Within PBEsol on rescaled r2SCAN geometries, an isolated 1.12 nm thick (111) slab of ruthenium monoaluminide [Pm-3m] (thickness 13 atomic layers, two Al-terminated surfaces, plus an ordered top-side Cl adlayer, areal density 6.5 at./nm²) (remark: this method missed its lab check on elements' work functions) is found to have an average work function of the top and bottom surfaces of 4.77 eV. an adlayer of atomic Si on Co(0001) (0.85 nm² cell) was studied in rev-vdW-DF2, where its surface work function at 1.2 adsorbates/nm² equals 5.09 eV, its adsorbate Bader charge, averaged over the adlayer, at 1.2 adsorbates/nm² equals 0.35 e, its surface work function at 11.8 adsorbates/nm² equals 4.85 eV, its adsorbate Bader charge, averaged over the adlayer, at 11.8 adsorbates/nm² equals 0.12 e, its surface work function at 14.1 adsorbates/nm² equals 4.83 eV and its adsorbate Bader charge, averaged over the adlayer, at 14.1 adsorbates/nm² equals 0.11 e. Within rev-vdW-DF2, CoAl(110) slab with Al/Co termination and a NH3 adsorbate layer (lateral cell area: 0.91 nm²) (remark: a forced packing, past saturation) is found to have a surface work function at 7.7 adsorbates/nm² of 2.67 eV, an adsorbate Bader charge, averaged over the adlayer, at 7.7 adsorbates/nm² of -0.09 e, a surface work function at 8.8 adsorbates/nm² of 2.75 eV and an adsorbate Bader charge, averaged over the adlayer, at 8.8 adsorbates/nm² of -0.11 e. Within r2SCAN+rVV10, a pseudomorphic Ni overlayer on Rh(100) (2 ML) is found to have an electron work function of 4.79 eV, a min. distance, first deposited layer to substrate rhodium atoms of 2.59 Å, a net atomic charge from Bader analysis, per first-layer atom of 0.10 e, a size of the outermost atomic layer's Hirshfeld spin moment, per atom of 0.87 μ_B and a d-band centre of the outermost atomic layer, referenced to the Fermi energy of -1.52 eV. Within r2SCAN+rVV10, initially bare Ru(10-10), after adsorbing 2.2 O per nm² (0.92 nm² cell) (remark: r2SCAN+rVV10's magnetism here may be an artefact; this method missed its lab check on level shifts) is found to have a WF of 5.14 eV and a Δφ vs. the unmodified surface of 0.28 eV. an adlayer of atomic O on Al-terminated γ-TiAl(110) (1.37 nm² cell) was studied in rev-vdW-DF2 (remark: the surface itself rearranges; lies above a mixture of thinner and denser layers in rev-vdW-DF2), where its surface work function at 13.1 adsorbates/nm² equals 4.92 eV, its adsorbate Bader charge, averaged over the adlayer, at 13.1 adsorbates/nm² equals -1.58 e, its surface work function at 15.3 adsorbates/nm² equals 5.17 eV, its surface work function at 17.5 adsorbates/nm² equals 5.02 eV and its adsorbate Bader charge, averaged over the adlayer, at 17.5 adsorbates/nm² equals -1.58 e. initially clean Cu(111) after adsorption of 1.5 I atoms per nm² (A = 0.66 nm² per surface cell) was studied in RPBE//r2SCAN+rVV10 (remark: r2SCAN+rVV10 missed its lab check on level shifts), where its WF equals 4.51 eV and its Δφ vs. the unmodified surface equals -0.15 eV. Within RPBE on rescaled r2SCAN geometries, an isolated 2.97 nm thick (111) slab of columbium [Im-3m] (number of atomic layers N = 31) (remark: this method missed its lab check on elements' work functions) is found to have a Φ of 3.68 eV. a pseudomorphic Pd overlayer on Al(110) (2 ML) was studied in r2SCAN+rVV10, where its electron work function equals 4.50 eV, its min. distance, first deposited layer to substrate aluminum atoms equals 2.46 Å, its size of the outermost atomic layer's Hirshfeld spin moment, per atom equals 0.00 μ_B and its d-band centre of the outermost atomic layer, referenced to the Fermi energy equals -1.85 eV. NO/Mo(111) (lateral cell area: 1.2 nm²) was studied in rev-vdW-DF2 (remark: at best metastable in rev-vdW-DF2), where its surface work function at 6.7 adsorbates/nm² equals 5.39 eV and its adsorbate Bader charge, averaged over the adlayer, at 6.7 adsorbates/nm² equals -1.34 e. Within rev-vdW-DF2, an adlayer of SiH3 on Ni/Si-terminated NiSi(111) (1.16 nm² cell) is found to have a surface work function at 4.3 adsorbates/nm² of 4.55 eV, an adsorbate Bader charge, averaged over the adlayer, at 4.3 adsorbates/nm² of 0.01 e, a surface work function at 5.2 adsorbates/nm² of 4.67 eV, an adsorbate Bader charge, averaged over the adlayer, at 5.2 adsorbates/nm² of 0.06 e, a surface work function at 6.0 adsorbates/nm² of 4.52 eV and an adsorbate Bader charge, averaged over the adlayer, at 6.0 adsorbates/nm² of 0.01 e. Within rev-vdW-DF2, an adlayer of Cp on Al/Sc-terminated Al3Sc(111) (1.16 nm² cell) is found to have a surface work function at 0.9 adsorbates/nm² of 4.12 eV, an adsorbate Bader charge, averaged over the adlayer, at 0.9 adsorbates/nm² of -0.59 e, a surface work function at 1.7 adsorbates/nm² of 3.99 eV, an adsorbate Bader charge, averaged over the adlayer, at 1.7 adsorbates/nm² of -0.61 e, a surface work function at 2.6 adsorbates/nm² of 4.00 eV and an adsorbate Bader charge, averaged over the adlayer, at 2.6 adsorbates/nm² of -0.61 e. a pseudomorphic Rh overlayer on Al(111) (1 ML thick) was studied in r2SCAN+rVV10, where its electron work function equals 4.63 eV, its min. distance, first deposited layer to substrate aluminum atoms equals 2.44 Å, its size of the outermost atomic layer's Hirshfeld spin moment, per atom equals 0.00 μ_B and its d-band centre of the outermost atomic layer, referenced to the Fermi energy equals -1.78 eV. initially clean W(110) after adsorption of 4.7 F atoms per nm² (A = 0.85 nm² per surface cell) was studied in rev-vdW-DF2//r2SCAN+rVV10 (remark: r2SCAN+rVV10 missed its lab check on level shifts), where its WF equals 5.13 eV and its Δφ vs. the unmodified surface equals 0.13 eV. A free-standing 1.22 nm diameter [111] nanowire of Ir [Fm-3m] (55 atoms per repeat) was studied in RPBE on rescaled r2SCAN geometries (remark: this method missed its lab check on elements' work functions), where its Φ equals 4.81 eV. Within r2SCAN+rVV10, a pseudomorphic Ru overlayer on Cu(111) (3 ML) is found to have an electron work function of 5.38 eV, a min. distance, first deposited layer to substrate copper atoms of 2.66 Å, a net atomic charge from Bader analysis, per first-layer atom of -0.03 e, a size of the outermost atomic layer's Hirshfeld spin moment, per atom of 0.00 μ_B and a d-band centre of the outermost atomic layer, referenced to the Fermi energy of -1.84 eV. Within r2SCAN+rVV10, initially clean Al(110) after adsorption of 2.2 Cl atoms per nm² (A = 0.90 nm² per surface cell) (remark: this method missed its lab check on level shifts) is found to have a WF of 5.12 eV and a Δφ vs. the unmodified surface of 0.94 eV. initially bare TiN(100), after adsorbing 2.8 H per nm² (0.71 nm² cell) was studied in r2SCAN+rVV10, where its WF equals 4.44 eV and its Δφ vs. the unmodified surface equals 1.63 eV. Within r2SCAN+rVV10, a pseudomorphic Mo overlayer on Ir(111) (2 ML) is found to have an electron work function of 5.23 eV, a min. distance, first deposited layer to substrate iridium atoms of 2.68 Å, a net atomic charge from Bader analysis, per first-layer atom of 0.41 e, a size of the outermost atomic layer's Hirshfeld spin moment, per atom of 0.00 μ_B and a d-band centre of the outermost atomic layer, referenced to the Fermi energy of 0.00 eV. Within r2SCAN+rVV10, a pseudomorphic Ti overlayer on Ag(110) (2 ML) is found to have an electron work function of 3.34 eV, a min. distance, first deposited layer to substrate silver atoms of 2.89 Å, a net atomic charge from Bader analysis, per first-layer atom of 0.55 e, a size of the outermost atomic layer's Hirshfeld spin moment, per atom of 0.96 μ_B and a d-band centre of the outermost atomic layer, referenced to the Fermi energy of 1.22 eV. Within rev-vdW-DF2, an adlayer of IrCp on Al/Ir-terminated IrAl(110) (lateral cell area: 1.79 nm²) is found to have a surface work function at 2.2 adsorbates/nm² of 3.63 eV, an adsorbate Bader charge, averaged over the adlayer, at 2.2 adsorbates/nm² of -0.23 e, a surface work function at 2.8 adsorbates/nm² of 3.66 eV, an adsorbate Bader charge, averaged over the adlayer, at 2.8 adsorbates/nm² of -0.51 e, a surface work function at 3.4 adsorbates/nm² of 3.62 eV and an adsorbate Bader charge, averaged over the adlayer, at 3.4 adsorbates/nm² of -0.58 e. an adlayer of atomic P on Si-terminated MnP-type RhSi(011) (axes b < a < c) (1.58 nm² cell) was studied in rev-vdW-DF2, where its surface work function at 10.1 adsorbates/nm² equals 5.08 eV, its adsorbate Bader charge, averaged over the adlayer, at 10.1 adsorbates/nm² equals -0.18 e, its surface work function at 12.6 adsorbates/nm² equals 5.14 eV, its adsorbate Bader charge, averaged over the adlayer, at 12.6 adsorbates/nm² equals -0.14 e, its surface work function at 13.9 adsorbates/nm² equals 5.04 eV and its adsorbate Bader charge, averaged over the adlayer, at 13.9 adsorbates/nm² equals -0.13 e. Mo grown pseudomorphically on clean θ-TaN(0001) with Ta termination (3 ML) was studied in r2SCAN+rVV10 (remark: the slab's magnetism may be an artefact), where its electron work function equals 4.41 eV, its min. distance, first deposited layer to substrate tantalum atoms equals 2.72 Å, its net atomic charge from Bader analysis, per first-layer atom equals -0.14 e, its size of the outermost atomic layer's Hirshfeld spin moment, per atom equals 0.00 μ_B and its d-band centre of the outermost atomic layer, referenced to the Fermi energy equals -0.16 eV. Within RPBE on rescaled r2SCAN geometries, an isolated [100] nanowire with a diameter of 0.43 nm, made of nickel disilicide [Fm-3m] (6-atom Ni2Si4 repeat unit) (remark: this method missed its lab check on elements' work functions; partly reconstructed from the ideal cut; counted from a Fermi level inside its gap) is found to have a Φ of 4.24 eV. F-covered NiAl(110) at a coverage of 4.3 F atoms/nm², starting from the clean surface (A = 0.92 nm² per surface cell) was studied in r2SCAN+rVV10 (remark: a rebuilt layer, which a real surface needn't reach; this method missed its lab check on level shifts), where its WF equals 5.62 eV and its Δφ vs. the unmodified surface equals 0.75 eV. Within r2SCAN+rVV10, a pseudomorphic Pt overlayer on V(110) (1 ML thick) (remark: the slab's magnetism may be an artefact) is found to have an electron work function of 4.56 eV, a min. distance, first deposited layer to substrate vanadium atoms of 2.61 Å, a net atomic charge from Bader analysis, per first-layer atom of -0.49 e, a size of the outermost atomic layer's Hirshfeld spin moment, per atom of 0.00 μ_B and a d-band centre of the outermost atomic layer, referenced to the Fermi energy of -3.22 eV. Within r2SCAN+rVV10, a pseudomorphic Mo overlayer on Al(100) (1 ML thick) is found to have an electron work function of 5.01 eV, a min. distance, first deposited layer to substrate aluminum atoms of 2.73 Å, a size of the outermost atomic layer's Hirshfeld spin moment, per atom of 0.00 μ_B and a d-band centre of the outermost atomic layer, referenced to the Fermi energy of -0.21 eV. an adlayer of atomic Cl on Si-terminated PtSi(011) (axes b < a < c) (lateral cell area: 1.58 nm²) was studied in rev-vdW-DF2 (remark: the surface itself rearranges), where its surface work function at 10.1 adsorbates/nm² equals 5.77 eV and its adsorbate Bader charge, averaged over the adlayer, at 10.1 adsorbates/nm² equals -0.63 e. Within r2SCAN+rVV10, a pseudomorphic Ni overlayer on Ir(111) (2 ML) is found to have an electron work function of 4.35 eV, a min. distance, first deposited layer to substrate iridium atoms of 2.58 Å, a net atomic charge from Bader analysis, per first-layer atom of 0.22 e, a size of the outermost atomic layer's Hirshfeld spin moment, per atom of 0.88 μ_B and a d-band centre of the outermost atomic layer, referenced to the Fermi energy of -1.60 eV. Within rev-vdW-DF2, atomic chlorine adsorbed as a layer on Co/Si-terminated CoSi(100) (lateral cell area: 1.17 nm²) (remark: the surface itself rearranges) is found to have a surface work function at 13.7 adsorbates/nm² of 5.67 eV and an adsorbate Bader charge, averaged over the adlayer, at 13.7 adsorbates/nm² of -0.61 e. a pseudomorphic Ag overlayer on Ru(0001) (1 ML thick) was studied in r2SCAN+rVV10, where its electron work function equals 4.68 eV, its min. distance, first deposited layer to substrate ruthenium atoms equals 2.89 Å, its net atomic charge from Bader analysis, per first-layer atom equals -0.04 e, its size of the outermost atomic layer's Hirshfeld spin moment, per atom equals 0.00 μ_B and its d-band centre of the outermost atomic layer, referenced to the Fermi energy equals -4.55 eV. Within r2SCAN+rVV10, individual Cr atom on a free-standing graphene membrane with one C vacancy, its 3 undercoordinated neighbours replaced by N (relaxed adsorbed position, 71 atoms per periodic cell of the sheet) is found to have a vacuum level on the atom's side minus Fermi level of 3.31 eV.